Computed values

We ran r2SCAN meta-GGA on La2RhPt (#11) and found that its interband ε2 (3 eV) is 13 and its interband ε2 (5 eV) is 9.1.
When Sb2Se (C2/m) is calculated with r²SCAN+rVV10 (remark: metallic, and in good metals electrons carry most of the heat), the bulk over shear modulus is 1.88, the longitudinal sound speed is 3.37 km/s, the transverse sound speed is 1.88 km/s, the mean sound speed is 2.10 km/s, the Debye temperature is 204 K and the minimum lattice thermal conductivity is 0.42 W/(m K).